Simulation summary

ScCs3I6 (No. 225) was studied in HSE06, where its calculated Eg (direct) equals 3.68 eV.